DFT results

DFT (r2SCAN) run on orthorhombic BaMg₄Zn (Pmma, #51), (001) surface plane, outermost layer Ba, subsurface 2 Mg finished: surface energy per unit area = 0.54 J/m²
DFT (r2SCAN) run on tetragonal Ho₃Al₂ (P4₂/mnm, #136), (100) surface plane, outermost layer a half layer of Ho, subsurface 2 Al finished: surface energy per unit area = 1.24 J/m²
r2SCAN+rVV10 run on trigonal Te (P3121), (10-11) surface, ending in Te over Te and Te finished: surface energy per unit area = 0.47 J/m²
r2SCAN+U run on trigonal BaCoO₂ (P3₁21, #152), (01-11) surface plane, outermost layer a half layer of O, subsurface a half layer of Ba, a half layer of O and Co finished: surface energy per unit area = 0.81 J/m²
DFT (r2SCAN) run on cubic NpAl₂ (Fd-3m, #227), (100) surface plane, outermost layer a half layer of Al, subsurface Np finished: surface energy per unit area = 1.56 J/m²
r2SCAN+rVV10 run on BaAl2Se4 (P4/nbm), (100) surface, ending in 2 Se over BaAl2 finished: surface energy per unit area = 0.36 J/m²
DFT (r2SCAN) run on orthorhombic CoRhAs (Pnma, #62), (210) surface plane, outermost layer As, subsurface Rh finished: surface energy per unit area = 1.13 J/m²
DFT (r2SCAN) run on half-Heusler GdPtSb, (110) surface plane, outermost layer GdPtSb, subsurface GdPtSb finished: surface energy per unit area = 1.19 J/m²